We ran r2SCAN+rVV10 on a gain peak (mostly the O-C stretch of C bonded to Mo and O; the higher in wavenumber of 2 such) in the infrared difference spectrum (after less before, reacting groups only, field normal to the surface, 20 cm-1 line width) of the step Mo(CO)6 → Mo(CO)5* + CO on hydroxylated monoclinic HfO$_2$($\bar{1}$11) slab carrying 2.3 bridging and 2.3 terminal OH groups per square nanometer (1.3 nm² surface cell) (remark: not checked against measurements; the product may have lower forms) and found that its IR intensity gain per cell, expressed as a single line of equal peak height is 520 km/mol.